r2SCAN shifted to the HSE06 gap gives triclinic MoPaLi2O6 (P-1, no. 2) a calculated onset–gap separation (E_onset − E_gap) of 0.03 eV, an absorption threshold for vertical transitions at α = 10 μm⁻¹ of 1.73 eV, a direct optical absorption coefficient α at λ = 589 nm of 13 per μm and a theoretical maximum power conversion efficiency of a 0.5 μm thick solar cell from direct absorption of 26.1 %.
r2SCAN shifted to the HSE06 gap predicts that tetragonal Os2MgO6 (P42/mnm, no. 136) has a calculated onset–gap separation (E_onset − E_gap) of 0.10 eV, an absorption threshold for vertical transitions at α = 10 μm⁻¹ of 1.83 eV, a direct optical absorption coefficient α at λ = 589 nm of 26 per μm and a theoretical maximum power conversion efficiency of a 0.5 μm thick solar cell from direct absorption of 27.6 %.
r2SCAN+rVV10 shifted to the HSE06 gap gives triclinic MoNCl3 (P-1, no. 2) a calculated onset–gap separation (E_onset − E_gap) of 0.03 eV, an absorption threshold for vertical transitions at α = 10 μm⁻¹ of 2.81 eV, a direct optical absorption coefficient α at λ = 589 nm of 0.00 per μm and a theoretical maximum power conversion efficiency of a 0.5 μm thick solar cell from direct absorption of 8.4 %.
r2SCAN shifted to the HSE06 gap predicts that monoclinic RhLi3O4 (C2/m, no. 12) has a calculated onset–gap separation (E_onset − E_gap) of 0.17 eV, an absorption threshold for vertical transitions at α = 10 μm⁻¹ of 2.40 eV, a direct optical absorption coefficient α at λ = 589 nm of 0.00 per μm and a theoretical maximum power conversion efficiency of a 0.5 μm thick solar cell from direct absorption of 18.0 %.
r2SCAN+rVV10 shifted to the HSE06 gap predicts that rhombohedral PbCsSeF (R-3m, no. 166) has a calculated onset–gap separation (E_onset − E_gap) of 0.37 eV, an absorption threshold for vertical transitions at α = 10 μm⁻¹ of 2.60 eV, a direct optical absorption coefficient α at λ = 589 nm of 0.00 per μm and a theoretical maximum power conversion efficiency of a 0.5 μm thick solar cell from direct absorption of 9.3 %.
r2SCAN shifted to the HSE06 gap predicts that orthorhombic Ag2CaSiS4 (I222, no. 23) has a calculated onset–gap separation (E_onset − E_gap) of 1.42 eV, an absorption threshold for vertical transitions at α = 10 μm⁻¹ of 3.54 eV, a direct optical absorption coefficient α at λ = 589 nm of 0.036 per μm and a theoretical maximum power conversion efficiency of a 0.5 μm thick solar cell from direct absorption of 4.3 %.
r2SCAN+rVV10 shifted to the HSE06 gap predicts that tetragonal AgCe2CsS5 (I4/mcm, no. 140) has a calculated onset–gap separation (E_onset − E_gap) of 0.12 eV, an absorption threshold for vertical transitions at α = 10 μm⁻¹ of 1.39 eV, a direct optical absorption coefficient α at λ = 589 nm of 39 per μm and a theoretical maximum power conversion efficiency of a 0.5 μm thick solar cell from direct absorption of 29.0 %.
r2SCAN+rVV10 shifted to the HSE06 gap predicts that monoclinic CsI4 (P21/c, no. 14) has a calculated onset–gap separation (E_onset − E_gap) of 0.05 eV, an absorption threshold for vertical transitions at α = 10 μm⁻¹ of 2.63 eV, a direct optical absorption coefficient α at λ = 589 nm of 0.00 per μm and a theoretical maximum power conversion efficiency of a 0.5 μm thick solar cell from direct absorption of 11.8 %.
r2SCAN+rVV10 shifted to the HSE06 gap predicts that orthorhombic PuHg3O2F6 (Cmmm, no. 65) has a calculated onset–gap separation (E_onset − E_gap) of 0.74 eV, an absorption threshold for vertical transitions at α = 10 μm⁻¹ of 5.08 eV, a direct optical absorption coefficient α at λ = 589 nm of 0.00 per μm and a theoretical maximum power conversion efficiency of a 0.5 μm thick solar cell from direct absorption of 4.6 %.
r2SCAN shifted to the HSE06 gap predicts that rhombohedral Ga4CdAs4S (R3m, no. 160) has a calculated onset–gap separation (E_onset − E_gap) of 0.11 eV, an absorption threshold for vertical transitions at α = 10 μm⁻¹ of 2.59 eV, a direct optical absorption coefficient α at λ = 589 nm of 5.2 per μm and a theoretical maximum power conversion efficiency of a 0.5 μm thick solar cell from direct absorption of 29.2 %.
r2SCAN+rVV10 shifted to the HSE06 gap gives monoclinic C6H5N2NaO6 (C2, no. 5) a calculated onset–gap separation (E_onset − E_gap) of 0.18 eV, an absorption threshold for vertical transitions at α = 10 μm⁻¹ of 2.73 eV, a direct optical absorption coefficient α at λ = 589 nm of 0.00 per μm and a theoretical maximum power conversion efficiency of a 0.5 μm thick solar cell from direct absorption of 7.7 %.
r2SCAN+rVV10 shifted to the HSE06 gap predicts that orthorhombic CuYBaTe3 (Cmcm, no. 63) has a calculated onset–gap separation (E_onset − E_gap) of 0.74 eV, an absorption threshold for vertical transitions at α = 10 μm⁻¹ of 2.90 eV, a direct optical absorption coefficient α at λ = 589 nm of 2.5 per μm and a theoretical maximum power conversion efficiency of a 0.5 μm thick solar cell from direct absorption of 15.6 %.
r2SCAN+U shifted to the HSE06 gap gives triclinic Bi2V3P6O24 (P1, no. 1) a calculated onset–gap separation (E_onset − E_gap) of 0.01 eV, an absorption threshold for vertical transitions at α = 10 μm⁻¹ of 3.40 eV, a direct optical absorption coefficient α at λ = 589 nm of 6.7 per μm and a theoretical maximum power conversion efficiency of a 0.5 μm thick solar cell from direct absorption of 18.3 %.
r2SCAN shifted to the HSE06 gap gives tetragonal Cr2AgPmO8 (I-4m2, no. 119) (remark: 4f levels left out) a calculated onset–gap separation (E_onset − E_gap) of 0.44 eV, an absorption threshold for vertical transitions at α = 10 μm⁻¹ of 3.27 eV, a direct optical absorption coefficient α at λ = 589 nm of 0.00 per μm and a theoretical maximum power conversion efficiency of a 0.5 μm thick solar cell from direct absorption of 3.8 %.
r2SCAN shifted to the HSE06 gap gives monoclinic Ca3P14 (P21/c, no. 14) a calculated onset–gap separation (E_onset − E_gap) of 0.46 eV, an absorption threshold for vertical transitions at α = 10 μm⁻¹ of 2.86 eV, a direct optical absorption coefficient α at λ = 589 nm of 0.00 per μm and a theoretical maximum power conversion efficiency of a 0.5 μm thick solar cell from direct absorption of 9.3 %.
r2SCAN shifted to the HSE06 gap predicts that tetragonal HgAg2SiS4 (I-42m, no. 121) has a calculated onset–gap separation (E_onset − E_gap) of 0.21 eV, an absorption threshold for vertical transitions at α = 10 μm⁻¹ of 2.86 eV, a direct optical absorption coefficient α at λ = 589 nm of 2.8 per μm and a theoretical maximum power conversion efficiency of a 0.5 μm thick solar cell from direct absorption of 23.0 %.